Calculated properties

Crystal, System, Method, Remark, Result
GeSe2 (amorphous), "one HF molecule, closest guest–host pair H···Se at 2.14 Å, in one cell's bottleneck centred 2.61 Å from the nearest atom of the glass without the guest", transition-state theory on r2SCAN+rVV10, not checked against measurements; a learned potential made the glass; uncertain by an order of magnitude or more; a real film may be far more permeable, "log_10 of the 200 °C dilute-gas permeability through that cell, expressed in mol s⁻¹ m⁻¹ Pa⁻¹ -15.0; log_10 of the 400 °C dilute-gas permeability through that cell, expressed in mol s⁻¹ m⁻¹ Pa⁻¹ -14.9"
TiSi2O6 (amorphous), "one triplet O2 molecule, at one cell's bottleneck, in a ring of 3 Ti, 3 Si and 6 O atoms, centred 2.09 Å from the nearest atom of the undisturbed glass, closest contact O to O 2.54 Å", transition-state theory on r2SCAN+rVV10, not checked against measurements; a learned potential made the glass; the search can miss sites where the gas takes an electron or reacts; uncertain by an order of magnitude or more; a real film may be far more permeable, "log_10 of the 25 °C dilute-gas permeability through that cell, expressed in mol s⁻¹ m⁻¹ Pa⁻¹ -28.8; log_10 of the 200 °C dilute-gas permeability through that cell, expressed in mol s⁻¹ m⁻¹ Pa⁻¹ -23.9; log_10 of the 400 °C dilute-gas permeability through that cell, expressed in mol s⁻¹ m⁻¹ Pa⁻¹ -21.3; log_10 of the 900 °C dilute-gas permeability through that cell, expressed in mol s⁻¹ m⁻¹ Pa⁻¹ -18.6"
amorphous ZrSiO4, "one Kr atom, at one cell's bottleneck, in a ring of 3 Zr, 2 Si and 5 O atoms, centred 2.14 Å from the nearest atom of the undisturbed glass, closest contact Kr to O 2.56 Å", transition-state theory on r2SCAN+rVV10, not checked against measurements; a learned potential made the glass; bonds of the glass change; uncertain by an order of magnitude or more; a real film may be far more permeable, "log_10 of the 25 °C dilute-gas permeability through that cell, expressed in mol s⁻¹ m⁻¹ Pa⁻¹ -69.1; log_10 of the 200 °C dilute-gas permeability through that cell, expressed in mol s⁻¹ m⁻¹ Pa⁻¹ -48.9; log_10 of the 400 °C dilute-gas permeability through that cell, expressed in mol s⁻¹ m⁻¹ Pa⁻¹ -38.7; log_10 of the 900 °C dilute-gas permeability through that cell, expressed in mol s⁻¹ m⁻¹ Pa⁻¹ -28.3"
borosilicate glass with four B to 15 Si (modelled as Si30B8O72), "one NH3 molecule, at one cell's bottleneck, in a ring of 8 Si, 2 B and 10 O atoms, centred 2.02 Å from the nearest atom of the undisturbed glass, closest contact H to O 2.28 Å", transition-state theory on r2SCAN+rVV10, not checked against measurements; the glass is a bond-switching model; may hold only below about 10^-2 Pa; uncertain by an order of magnitude or more; a real film may be far more permeable, "log_10 of the 25 °C dilute-gas permeability through that cell, expressed in mol s⁻¹ m⁻¹ Pa⁻¹ -14.9"